DFT results

| Crystal | Space group | Case | Theory | Remark | Surface energy [J/m2] |
|---|---|---|---|---|---|
| Nb3W2Mo4 | P-3m1 | (10-10) surface, 11.7 Å film | HSE | doubtful: it includes the strain energy of another functional's geometry | 3.41 |
| CoNiSi4 | Pmmn | (100) surface, 5.6 Å film | DFT-LDA | doubtful: it includes the strain energy of another functional's geometry | 1.99 |